First-principles data

formula	space group	case	theory	remark	result
half-Heusler TaRuSb	-	manganese atom occupying a ruthenium lattice site, 1 in 8	GGA-PBEsol	doubtful: the moment doesn't fit the electron count, so bands are partly filled on this k-mesh	cell spin magnetic moment 0.642 μB; maximum local spin moment 0.451 μB
NaSnP	Cmc21	Si substituting for P, under +1% of biaxial strain in the (10-10) plane (on the ordered crystal's own axes), 1 in 8	GGA-PBE	doubtful	cell spin magnetic moment 0.237 μB; maximum local spin moment 0.028 μB
In4GaAs5	R3m	neutral vacant arsenic site (site 1 of 5), 30-atom cell	GGA-PBEsol	doubtful: the moment doesn't fit the electron count, so bands are partly filled on this k-mesh	cell spin magnetic moment 0.603 μB; maximum local spin moment 0.056 μB
3C-silicon carbide	-	gallium atom occupying a silicon lattice site, 1 in 16	DFT-LDA	doubtful	cell spin magnetic moment 0.000 μB; maximum local spin moment 0.000 μB
Bi2O2Se	I4/mmm	Sb substituting for Se, 1 in 5	r²SCAN	doubtful	cell spin magnetic moment 1 μB; maximum local spin moment 0.218 μB
tetragonal barium peroxide	-	fluorine atom occupying an oxygen lattice site, 25% F	GGA-PBEsol	-	cell spin magnetic moment 0.999 μB; maximum local spin moment 0.717 μB
GeSSe	Cc	Sb substituting for Se, 12.5% Sb	GGA-PBE	-	cell spin magnetic moment 0.999 μB; maximum local spin moment 0.257 μB
RbPb2I5	I4/mcm	Se substituting for I (4-fold site), 10% Se	DFT-LDA	-	cell spin magnetic moment 0.999 μB; maximum local spin moment 0.734 μB
β-silicon nitride	-	gallium atom occupying a silicon lattice site, 16.7% Ga	PBE+D4	doubtful	cell spin magnetic moment 0.308 μB; maximum local spin moment 0.186 μB
SnSi3	R3m	Co substituting for Si (next to 3 Si and 1 Sn), 1 in 21	GGA-PBEsol	doubtful	cell spin magnetic moment 0.335 μB; maximum local spin moment 0.188 μB
CdSnCl6	-	neutral vacant tin site in a sheet, 32-atom cell	GGA-PBE	-	cell spin magnetic moment 2 μB; maximum local spin moment 0.161 μB
In4Te2SeS	P3m1	P substituting for Se, 1 in 4	optB86b-vdW	doubtful: the moment doesn't fit the electron count, so bands are partly filled on this k-mesh	cell spin magnetic moment 0.560 μB; maximum local spin moment 0.046 μB
InGaZnO4 (IGZO)	R3m	cadmium atom occupying a gallium lattice site, 1 in 4	GGA-PBEsol	-	cell spin magnetic moment 0.940 μB; maximum local spin moment 0.191 μB
rutile zinc difluoride	-	neutral vacant zinc site, 24-atom cell	GGA-PBE	-	cell spin magnetic moment 1.986 μB; maximum local spin moment 0.182 μB
Sr	Fm-3m	La substituting for Sr, 12.5% La	GGA-PBE	doubtful	cell spin magnetic moment 1.094 μB
Sc2Ge2Te5	P-3m1	iodine atom occupying a tellurium lattice site (next to 3 Sc), 1 in 20	r²SCAN	doubtful	cell spin magnetic moment 0.026 μB; maximum local spin moment 0.002 μB